{"formula": "ordered Mg0.5Hg0.5Se", "sg": "P4/mmm, #123", "xc": "RPA@r2SCAN", "ΔH_mix relative to MgSe (Fm-3m) and HgSe (Fm-3m) [meV atom⁻¹]": 47.04}